HSE06 on r2SCAN geometries gives P63mc 4H-SiC with 1.56% substitution of C by Tl (7.6×10²⁰ cm⁻³) (periodic array of neutral dopants, site beside 4 Si (hexagonal), at the undoped r2SCAN lattice, site symmetry 3m, no spin-orbit coupling) (remark: not checked against measurements; another form is close in energy, and other methods may prefer it) a theoretical mean energy of the lowest majority-spin Tl p level in the gap (above the valence band edge) of 1.27 eV, a theoretical bottom of the lowest majority-spin Tl p level in the gap (above the valence band edge) of 1.23 eV, a theoretical top of the lowest majority-spin Tl p level in the gap (above the valence band edge) of 1.31 eV, a filling of the lowest majority-spin Tl p level in the gap of 100 % and a share on Tl of the lowest majority-spin Tl p level in the gap of 32 %.